Relaxed structures from a DFT study of interstitial N at the threading mixed (a+c) dislocation in AlN (P63mc)

They can include metastable forms and reference structures, such as a clean host or a free molecule. Learned potentials proposed many of the starting structures, and made any amorphous part.

The defect in the dipole's cell (Al336N337, charge -1), relaxed in r2SCAN:
673
Lattice="18.421 -18.8895 1.8583 18.7425 18.8895 -2.6399 0 0 9.9566" pbc="T T T"
N 16.706 11.739 -1.491
N 22.887 11.653 -1.547
Al 27.481 7.237 -1.391
N 19.824 11.7 -1.432
Al 25.931 9.85 -1.263
N 18.502 14.431 -1.25
N 21.565 14.377 -1.283
N 15.441 14.486 -1.298
Al 13.485 9.951 -1.182
Al 24.435 7.2 -1.075
Al 26.074 4.566 -1.036
Al 15.104 7.209 -1.014
Al 16.647 9.924 -0.957
Al 22.87 9.869 -1
Al 24.454 12.517 -1.018
N 20.407 17.105 -0.975
N 17.341 17.184 -0.965
Al 18.255 7.217 -0.894
Al 21.365 7.201 -0.914
Al 19.779 9.899 -0.898
Al 15.143 12.658 -0.943
Al 27.897 2.009 -0.806
Al 16.832 4.519 -0.806
Al 19.958 4.52 -0.774
Al 23.04 4.515 -0.843
Al 18.292 12.613 -0.806
Al 21.399 12.571 -0.826
Al 34.504 1.063 -0.662
Al 31.359 1.283 -0.714
Al 24.846 1.84 -0.68
Al 18.678 1.822 -0.583
Al 21.766 1.818 -0.607
Al 20.083 15.292 -0.576
Al 17.01 15.362 -0.582
Al 29.586 -0.537 -0.53
Al 26.658 -0.822 -0.407
Al 18.926 18.029 -0.275
N 31.918 4.732 -0.245
Al 9.436 0.45 -0.074
Al 33.421 3.729 -0.083
N 7.091 4.407 -0.021
Al 28.567 -3.505 0.076
Al 6.549 0.775 0.052
Al 3.493 0.87 0.059
Al 13.171 -3.681 0.238
N 8.827 7.085 0.289
Al 5.425 3.534 0.384
N 28.987 4.647 0.366
N 10.389 9.893 0.432
Al 30.292 -6.161 0.479
N 10.37 4.262 0.471
N 27.44 7.245 0.492
N 8.711 -4.672 0.635
Al 8.616 3.427 0.596
N 11.959 7.107 0.636
N 25.893 9.876 0.622
Al 11.758 -6.374 0.715
Al 30.579 3.881 0.734
Al 7.186 6.199 0.692
N 13.508 9.938 0.737
N 7.163 -7.281 0.795
N 26.062 4.548 0.846
N 24.415 7.204 0.812
Al 32.344 -3.33 0.903
Al 29.023 6.396 0.924
N 15.121 7.193 0.9
N 22.846 9.885 0.892
N 24.405 12.557 0.87
Al 10.246 -9.022 0.987
Al 10.264 -3.883 1.003
N 32.744 -1.461 1.024
N 13.675 4.409 0.955
Al 10.357 6.117 1.029
N 18.266 7.21 1.011
N 21.364 7.2 0.983
N 16.658 9.925 0.953
N 19.773 9.908 1.002
N 15.143 12.65 0.956
N 27.931 1.943 1.085
N 16.852 4.497 1.103
N 19.974 4.506 1.127
N 23.047 4.503 1.051
Al 27.468 9 1.055
N 18.274 12.629 1.1
N 21.366 12.597 1.071
Al 8.735 -6.421 1.207
N 5.819 -4.581 1.167
N 34.518 1.098 1.246
N 31.395 1.423 1.19
N 24.867 1.816 1.219
Al 11.929 8.967 1.17
N 29.58 -0.571 1.331
N 12.497 1.609 1.325
N 15.602 1.764 1.31
N 18.698 1.803 1.319
N 21.787 1.8 1.293
Al 25.986 6.335 1.32
Al 13.499 11.78 1.319
N 20.017 15.326 1.326
N 16.918 15.387 1.313
Al 27.646 3.737 1.404
Al 13.552 6.258 1.405
Al 15.066 9.027 1.442
Al 24.404 8.978 1.376
N 7.794 -1.974 1.499
N 20.518 -0.906 1.527
N 23.601 -0.904 1.507
N 26.673 -0.851 1.489
Al 12.157 3.438 1.534
Al 22.929 6.302 1.546
Al 22.901 11.65 1.541
N 4.731 -1.838 1.604
N 11.316 -1.332 1.633
N 14.347 -0.994 1.634
N 17.433 -0.915 1.566
Al 34.342 -0.719 1.645
Al 24.624 3.626 1.642
Al 16.71 6.318 1.588
Al 19.837 6.313 1.63
Al 18.213 9.016 1.575
Al 21.325 8.99 1.552
Al 16.679 11.729 1.587
Al 19.815 11.694 1.645
Al 15.245 14.464 1.607
N 18.874 18.067 1.623
N 22.323 -14.389 1.706
N 19.215 -14.325 1.724
Al 7.378 -3.754 1.73
N 22.325 -3.618 1.723
Al 15.319 3.585 1.711
Al 21.552 3.61 1.75
N 19.232 -3.609 1.751
N 25.448 -3.599 1.778
Al 31.341 -0.47 1.756
N 9.41 0.482 1.789
Al 18.45 3.616 1.77
N 33.401 3.803 1.786
Al 18.433 14.405 1.828
Al 21.535 14.357 1.802
Al 18.838 -17.958 1.94
N 16.163 -14.249 1.89
N 20.93 -11.683 1.869
N 24.073 -11.743 1.922
N 22.539 -9.022 1.926
N 20.927 -6.315 1.87
N 24.046 -6.327 1.898
N 16.165 -3.629 1.865
N 6.558 0.815 1.942
Al 23.373 0.915 1.931
Al 26.476 0.987 1.862
Al 29.545 1.344 1.879
N 17.837 -11.633 1.977
N 19.425 -8.985 1.958
N 25.679 -9.042 2.038
N 17.835 -6.3 1.962
Al 4.393 -3.646 1.981
N 28.635 -3.492 1.978
Al 14.123 0.836 2.007
N 3.513 0.899 1.958
Al 17.194 0.901 1.987
Al 20.28 0.908 1.97
Al 33.029 2.031 2.018
N 16.342 -8.965 2.138
N 27.191 -6.281 2.054
N 13.145 -3.757 2.104
Al 17.302 17.147 2.126
Al 20.366 17.08 2.101
Al 20.729 -15.292 2.211
N 14.771 -6.335 2.19
Al 19.012 -1.798 2.205
Al 22.097 -1.8 2.175
Al 25.194 -1.768 2.178
Al 28.303 -1.645 2.178
Al 11.169 0.521 2.175
Al 17.669 -15.233 2.296
N 14.777 -11.58 2.26
Al 15.942 -1.821 2.282
Al 9.484 -1.493 2.335
Al 6.343 -1.021 2.279
Al 3.249 -0.922 2.334
N 5.449 3.569 2.291
Al 22.466 -12.62 2.42
N 30.375 -6.162 2.412
Al 20.8 -4.505 2.37
Al 23.912 -4.503 2.382
Al 12.895 -1.968 2.397
Al 19.37 -12.573 2.452
Al 20.974 -9.902 2.508
Al 24.091 -9.938 2.544
N 13.262 -8.965 2.461
Al 19.395 -7.196 2.523
Al 22.491 -7.215 2.484
Al 17.731 -4.5 2.453
Al 27.082 -4.433 2.505
N 8.632 3.433 2.488
N 30.438 3.692 2.511
Al 17.894 -9.871 2.623
Al 25.626 -7.208 2.574
N 11.707 -6.34 2.594
Al 8.188 1.59 2.647
N 7.213 6.216 2.6
Al 16.315 -12.521 2.651
N 11.723 -11.589 2.689
Al 27.231 -9.961 2.73
Al 16.338 -7.194 2.698
Al 14.711 -4.548 2.657
Al 5.107 1.741 2.654
Al 2.027 1.808 2.658
Al 28.774 -7.136 2.813
N 10.138 -3.66 2.773
N 32.147 -3.451 2.844
Al 31.961 4.616 2.842
N 28.967 6.336 2.805
Al 14.839 -9.84 2.893
N 10.197 -8.995 2.868
Al 30.411 -4.301 2.938
N 27.421 8.968 2.938
Al 13.289 -7.205 3.019
Al 7.092 4.368 3.042
N 10.412 6.117 2.952
Al 13.306 -12.452 3.071
N 8.68 -6.365 3.086
Al 11.697 -4.554 3.107
N 11.962 8.953 3.088
N 25.932 6.299 3.206
N 13.525 11.783 3.24
Al 11.782 -9.852 3.281
N 27.545 3.654 3.273
N 13.58 6.241 3.315
Al 8.795 7.075 3.349
N 24.366 8.96 3.265
N 12.138 3.448 3.426
N 22.888 6.278 3.441
N 15.084 9.022 3.355
N 21.306 8.984 3.449
N 22.884 11.655 3.432
Al 10.255 -7.252 3.458
N 34.284 -0.706 3.513
N 24.558 3.585 3.535
Al 29.139 4.574 3.507
N 16.706 6.304 3.494
N 19.812 6.296 3.531
N 18.212 9.016 3.479
Al 10.357 9.89 3.486
N 16.694 11.748 3.499
N 19.817 11.706 3.546
N 7.277 -3.668 3.597
N 31.331 -0.48 3.613
N 15.298 3.563 3.617
N 21.503 3.58 3.649
Al 10.412 4.291 3.555
Al 27.497 7.213 3.587
N 15.248 14.488 3.553
N 29.471 1.242 3.744
N 18.416 3.591 3.674
Al 11.941 7.122 3.697
Al 25.936 9.842 3.715
N 18.444 14.436 3.729
N 21.546 14.38 3.696
N 18.857 -17.928 3.844
Al 8.828 -4.631 3.753
N 23.316 0.875 3.832
N 26.408 0.933 3.765
Al 13.484 9.947 3.805
Al 7.212 -7.265 3.894
N 4.321 -3.601 3.873
N 14.097 0.801 3.902
N 17.158 0.867 3.886
N 20.234 0.874 3.87
N 33.02 2.071 3.885
Al 26.087 4.561 3.944
Al 24.44 7.198 3.904
Al 32.687 -1.575 3.954
Al 13.651 4.454 4.016
Al 15.105 7.209 3.965
Al 16.643 9.928 4.023
Al 22.87 9.868 3.978
Al 24.454 12.515 3.96
Al 15.118 12.669 4.016
N 20.383 17.109 4.002
N 17.293 17.185 4.022
N 20.748 -15.264 4.114
N 18.97 -1.832 4.104
N 22.055 -1.834 4.075
N 25.156 -1.81 4.08
N 28.263 -1.706 4.079
N 11.149 0.551 4.051
Al 23.043 4.515 4.135
Al 18.255 7.219 4.085
Al 21.366 7.202 4.065
Al 19.778 9.901 4.079
N 17.677 -15.2 4.19
N 15.9 -1.86 4.178
N 9.424 -1.383 4.236
N 6.285 -0.966 4.181
N 3.193 -0.876 4.234
Al 31.344 1.331 4.249
Al 27.884 1.995 4.208
Al 16.832 4.519 4.173
Al 19.959 4.52 4.204
Al 18.284 12.615 4.178
Al 21.395 12.572 4.153
N 19.369 -12.551 4.348
N 22.477 -12.597 4.322
Al 5.827 -4.603 4.266
N 17.686 -4.529 4.346
N 20.766 -4.529 4.269
N 23.886 -4.529 4.287
N 12.875 -2.023 4.276
Al 34.472 1.029 4.335
Al 24.842 1.841 4.299
N 20.966 -9.894 4.407
N 19.367 -7.204 4.419
N 22.476 -7.224 4.387
N 27.057 -4.476 4.411
Al 29.63 -0.537 4.444
Al 12.497 1.676 4.396
Al 15.586 1.795 4.384
Al 18.677 1.822 4.395
Al 21.765 1.818 4.371
Al 20.055 15.295 4.398
Al 16.912 15.363 4.361
N 16.299 -12.496 4.536
N 17.871 -9.862 4.515
N 24.097 -9.935 4.451
N 25.624 -7.227 4.486
N 14.648 -4.584 4.541
N 8.137 1.654 4.538
Al 17.375 -17.004 4.576
N 27.252 -9.974 4.645
N 16.293 -7.208 4.586
Al 7.737 -2.048 4.598
Al 17.417 -0.891 4.644
Al 20.499 -0.888 4.603
Al 23.583 -0.883 4.584
Al 26.663 -0.815 4.566
N 1.983 1.849 4.557
N 5.066 1.787 4.553
N 28.788 -7.165 4.728
Al 4.693 -1.869 4.682
Al 11.284 -1.214 4.729
Al 14.333 -0.952 4.711
N 31.854 4.686 4.701
Al 18.894 18.026 4.705
Al 19.246 -14.36 4.811
Al 22.34 -14.418 4.782
N 14.796 -9.85 4.778
N 30.339 -4.307 4.849
Al 19.219 -3.593 4.83
Al 22.305 -3.601 4.796
Al 25.421 -3.577 4.839
N 13.252 -12.484 4.943
Al 20.94 -11.697 4.949
N 13.231 -7.234 4.903
Al 20.918 -6.303 4.947
Al 9.435 0.45 4.905
Al 33.396 3.73 4.893
Al 16.211 -14.294 4.986
Al 24.064 -11.756 4.991
Al 19.432 -8.986 5.04
Al 22.531 -9.021 5.001
Al 17.839 -6.29 5.046
Al 24.025 -6.314 4.97
N 11.612 -4.635 4.975
Al 16.164 -3.605 4.951
Al 28.584 -3.486 5.004
Al 6.546 0.775 5.031
Al 3.488 0.869 5.039
N 7.089 4.404 4.956
Al 17.865 -11.651 5.064
Al 25.656 -9.041 5.105
Al 27.154 -6.268 5.126
N 11.733 -9.88 5.163
Al 16.363 -8.971 5.228
Al 13.17 -3.683 5.217
N 10.197 -7.284 5.338
Al 14.79 -6.319 5.285
N 8.823 7.078 5.265
Al 14.821 -11.62 5.362
Al 30.311 -6.173 5.446
Al 5.422 3.533 5.362
N 10.37 4.261 5.449
N 29.05 4.559 5.37
N 10.377 9.87 5.399
N 27.454 7.219 5.464
Al 13.302 -8.986 5.556
N 8.708 -4.675 5.614
Al 8.614 3.426 5.574
N 11.96 7.109 5.615
N 25.899 9.866 5.599
Al 11.758 -6.378 5.694
Al 7.183 6.194 5.669
N 13.508 9.957 5.723
Al 11.786 -11.633 5.797
N 7.164 -7.286 5.775
Al 32.043 -3.533 5.78
N 32.669 -1.666 5.825
Al 30.623 3.684 5.842
N 26.082 4.529 5.826
N 24.424 7.195 5.791
N 24.409 12.552 5.847
N 13.675 4.41 5.933
Al 29.037 6.338 5.887
N 15.12 7.198 5.878
N 16.651 9.938 5.93
N 22.85 9.881 5.87
N 15.135 12.737 5.941
Al 10.251 -9.03 5.968
Al 10.263 -3.888 5.981
N 31.227 1.826 6.034
N 23.053 4.5 6.029
Al 10.357 6.116 6.007
N 18.265 7.214 5.989
N 21.366 7.198 5.961
Al 27.474 8.979 6.028
N 19.774 9.907 5.979
N 21.37 12.594 6.05
N 5.812 -4.581 6.146
N 27.95 1.88 6.098
N 16.852 4.499 6.081
N 19.975 4.507 6.105
Al 11.927 8.97 6.15
N 18.282 12.63 6.081
Al 8.735 -6.425 6.186
N 34.425 1.073 6.231
N 24.867 1.809 6.199
N 29.636 -0.672 6.33
N 12.496 1.61 6.303
N 15.602 1.764 6.288
N 18.697 1.803 6.297
N 21.786 1.8 6.272
Al 25.998 6.319 6.297
Al 13.482 11.821 6.303
N 20.044 15.329 6.297
N 16.985 15.392 6.269
Al 27.668 3.69 6.383
Al 13.552 6.259 6.383
Al 15.063 9.035 6.422
Al 24.409 8.971 6.353
N 17.33 -16.972 6.474
N 7.79 -1.975 6.477
N 17.431 -0.915 6.544
N 20.514 -0.906 6.504
N 23.593 -0.905 6.484
N 26.655 -0.862 6.464
Al 12.157 3.439 6.512
Al 22.933 6.299 6.523
Al 21.327 8.988 6.53
Al 22.905 11.646 6.519
N 4.722 -1.838 6.582
N 11.315 -1.332 6.612
N 14.346 -0.994 6.613
Al 34.209 -0.779 6.57
Al 24.631 3.621 6.62
Al 16.709 6.321 6.566
Al 19.837 6.314 6.608
Al 18.211 9.022 6.552
Al 16.673 11.746 6.559
Al 19.819 11.69 6.625
N 18.895 18.073 6.6
N 22.319 -14.39 6.685
N 19.207 -14.329 6.705
Al 7.375 -3.756 6.708
N 19.227 -3.61 6.728
N 22.312 -3.619 6.699
N 25.409 -3.606 6.745
Al 15.319 3.585 6.689
Al 18.45 3.617 6.748
Al 21.554 3.61 6.727
N 20.926 -11.685 6.848
N 20.922 -6.316 6.848
N 16.163 -3.63 6.843
N 9.408 0.481 6.767
Al 26.47 0.971 6.848
Al 29.609 1.193 6.831
N 33.381 3.828 6.772
Al 18.476 14.408 6.798
Al 21.55 14.355 6.778
Al 15.391 14.506 6.755
Al 18.83 -17.965 6.924
N 16.151 -14.253 6.869
N 24.069 -11.747 6.9
N 19.421 -8.987 6.937
N 22.535 -9.026 6.904
N 17.832 -6.302 6.941
N 24.036 -6.332 6.876
N 28.502 -3.54 6.891
N 6.553 0.814 6.92
N 3.501 0.899 6.937
Al 20.279 0.909 6.948
Al 23.37 0.913 6.91
N 17.831 -11.635 6.955
N 25.672 -9.051 7.015
N 27.165 -6.3 7.037
Al 4.384 -3.647 6.958
Al 31.2 -1.353 6.994
Al 14.123 0.836 6.985
Al 17.193 0.901 6.965
Al 32.929 2.052 6.974
N 16.336 -8.971 7.116
N 13.144 -3.758 7.083
Al 28.242 -1.688 7.146
Al 20.381 17.08 7.077
Al 17.325 17.16 7.08
Al 20.724 -15.294 7.19
N 14.763 -11.596 7.244
N 14.769 -6.337 7.169
Al 19.01 -1.799 7.183
Al 22.09 -1.801 7.153
Al 25.174 -1.776 7.155
Al 11.167 0.521 7.154
Al 17.656 -15.241 7.275
N 30.315 -6.218 7.347
Al 20.792 -4.507 7.349
Al 15.941 -1.821 7.261
Al 9.483 -1.494 7.312
Al 6.339 -1.022 7.256
Al 3.237 -0.923 7.312
N 5.445 3.568 7.269
Al 19.365 -12.575 7.43
Al 22.463 -12.622 7.398
N 13.257 -8.97 7.439
Al 17.728 -4.502 7.431
Al 23.887 -4.508 7.361
Al 12.894 -1.968 7.375
Al 20.97 -9.904 7.487
Al 24.086 -9.944 7.523
Al 19.391 -7.198 7.502
Al 22.484 -7.219 7.463
Al 26.995 -4.454 7.483
N 31.382 -3.225 7.511
N 8.63 3.432 7.464
Al 16.31 -12.526 7.631
Al 17.891 -9.874 7.602
Al 25.608 -7.223 7.557
N 11.706 -6.343 7.572
Al 14.71 -4.55 7.635
Al 8.185 1.589 7.625
Al 5.101 1.739 7.631
Al 2.012 1.806 7.634
N 30.437 3.819 7.636
N 7.21 6.213 7.578
N 11.718 -11.602 7.671
Al 27.223 -9.974 7.708
Al 16.335 -7.198 7.676
N 10.139 -3.662 7.75
N 10.198 -9.002 7.847
Al 28.745 -7.183 7.796
Al 31.971 4.687 7.846
N 28.941 6.385 7.768
Al 14.831 -9.85 7.87
Al 30.037 -4.4 7.878
N 10.411 6.115 7.93
N 27.414 8.982 7.913
Al 13.286 -12.5 8.037
Al 13.287 -7.21 7.997
Al 7.09 4.367 8.02
N 8.682 -6.368 8.064
Al 11.697 -4.556 8.085
N 11.962 8.949 8.066
N 27.528 3.66 8.247
N 25.928 6.303 8.186
N 24.365 8.961 8.243
N 13.528 11.799 8.22
Al 11.78 -9.865 8.262
N 13.581 6.24 8.294
Al 8.793 7.071 8.328
N 15.086 9.022 8.332
Al 10.255 -7.257 8.437
N 12.139 3.447 8.404
N 22.886 6.277 8.419
N 21.307 8.982 8.427
N 34.328 -0.651 8.475
N 24.552 3.583 8.512
Al 10.412 4.29 8.534
Al 29.075 4.65 8.468
N 16.706 6.303 8.472
N 19.812 6.295 8.508
N 18.214 9.013 8.455
Al 10.353 9.879 8.472
N 7.281 -3.67 8.573
N 32.443 -3.16 8.588
N 31.342 -0.516 8.637
N 15.298 3.563 8.595
N 21.502 3.579 8.627
Al 8.831 -4.633 8.73
N 26.415 0.929 8.748
N 29.504 1.243 8.721
N 18.415 3.591 8.652
Al 11.942 7.121 8.675
N 18.829 -17.931 8.824
N 4.332 -3.603 8.849
N 20.234 0.875 8.849
N 23.318 0.874 8.811
Al 7.216 -7.273 8.87
N 14.097 0.801 8.881
N 17.158 0.868 8.864
N 33.002 2.074 8.871
N 28.247 -1.728 9.042
N 11.15 0.552 9.029
Al 13.651 4.454 8.994
N 20.741 -15.266 9.091
N 18.969 -1.831 9.082
N 22.053 -1.834 9.054
N 25.149 -1.812 9.058
Al 32.804 -1.41 9.143
N 17.661 -15.208 9.165
Al 5.833 -4.606 9.242
N 20.764 -4.529 9.248
N 15.9 -1.858 9.156
N 9.426 -1.384 9.213
N 6.289 -0.967 9.158
N 3.202 -0.876 9.211
N 19.367 -12.554 9.325
N 22.476 -12.599 9.3
N 17.687 -4.527 9.324
N 23.877 -4.53 9.268
N 12.876 -2.022 9.253
N 20.965 -9.895 9.386
N 24.096 -9.938 9.43
N 19.367 -7.204 9.397
N 22.475 -7.226 9.366
N 27.023 -4.476 9.401
Al 12.498 1.677 9.374
Al 15.587 1.796 9.362
Al 17.328 -17.018 9.541
N 16.302 -12.491 9.516
N 17.873 -9.861 9.493
N 25.619 -7.232 9.467
N 14.649 -4.582 9.519
N 8.139 1.654 9.516
N 5.07 1.788 9.53
N 1.991 1.852 9.533
N 27.248 -9.985 9.624
N 16.295 -7.203 9.564
Al 7.74 -2.049 9.576
Al 17.417 -0.89 9.622
Al 20.498 -0.887 9.582
Al 23.581 -0.883 9.564
N 28.775 -7.206 9.712
Al 4.7 -1.871 9.659
Al 11.285 -1.214 9.707
Al 14.334 -0.951 9.689
Al 19.236 -14.366 9.785
Al 22.336 -14.42 9.759
N 14.8 -9.835 9.754
N 30.132 -4.444 9.751
Al 19.218 -3.592 9.809
Al 22.301 -3.6 9.777
Al 25.408 -3.576 9.829
N 13.258 -12.445 9.915
Al 20.939 -11.699 9.927
N 13.231 -7.228 9.881
Al 20.918 -6.303 9.926
Al 24.025 -6.315 9.95
Al 16.164 -3.603 9.929
Al 16.205 -14.291 9.961
Al 24.063 -11.757 9.97
Al 17.868 -11.649 10.043
Al 19.434 -8.985 10.019
Al 22.531 -9.022 9.979
Al 17.84 -6.288 10.024
N 11.613 -4.632 9.953
N 11.733 -9.865 10.143
Al 25.656 -9.044 10.084
Al 27.158 -6.272 10.1
Al 16.367 -8.964 10.205
Al 14.828 -11.601 10.332
N 10.196 -7.278 10.316
Al 14.791 -6.317 10.263
Al 13.304 -8.979 10.533
Al 11.777 -11.617 10.764
N 17.347 -16.953 11.439
